We ran r2SCAN on the Fe-Co-Mn compound Fe₃CoMn₂ [C2/m] ((001) biaxial strain, ε∥ = +1.6%, ε⊥ = 0) and found that its density of states within about 0.2 eV of the Fermi level is 0.934 states/eV per atom, its spin polarisation near the Fermi level is -29.91 % and its largest spin moment on one atom is 3.129 μB.
We ran r2SCAN on Hf2Zr2C3O [R-3m] and found that its density of states within about 0.2 eV of the Fermi level is 0.292 states/eV per atom.